| Compound | Symmetry | Method | Ga–P nearest-neighbor distance [angstrom] | Li–P nearest-neighbor distance [angstrom] |
|---|---|---|---|---|
| Li3GaP2 | Ibam | DFT-r2SCAN | 2.41 | 2.51 |